Computed values

- α-Si₃N₄ in P31c, no. 159, O(N) (site 1 of 4), 1 in 16: DFT (PBE) substitutional energy 0.93 eV
- Ga₈As₇S in P4̄m2, no. 115, far pair: DFT (PBEsol) minimum distance between the two sulfur atoms 5.685 Å
- ZrTiNbN₃ in Imm2, no. 44, (010) facet, 4.4 Å film: rev-vdW-DF2 WF 3.01 eV
- C16 Zr₂Rh, Pd(Rh), 1 in 8: DFT-LDA (remark: doubtful: it includes the strain energy of another functional's geometry) substitutional energy 0.14 eV
- KNaSe in F4̄3m, no. 216: DFT (PBEsol) polycrystalline shear modulus in the Voigt-Reuss-Hill approximation 7.85 GPa, aggregate Young's modulus Y (VRH) 20.90 GPa, enthalpy of mixing ΔH_mix from the Fm3̄m end members K₂Se and Na₂Se 46.08 meV atom⁻¹
- TaN in P6̄m2, no. 187, (112̄0) facet, 7.3 Å film: DFT (PBE) surface energy 3.07 J m⁻²
- KBa₃Ru₂O₉ in P6₃/mmc, no. 194, V(O)⁰ (6-fold site), 30-atom cell, from the pure elements: MACE-MPA-0+D3(BJ) (machine-learned potential) E_f 2.95 eV
- ReRu₃ in P6₃/mmc, no. 194, Mo(Re), 1 in 6: r2SCAN+rVV10 (remark: doubtful: it includes the strain energy of another functional's geometry) substitutional energy 0.09 eV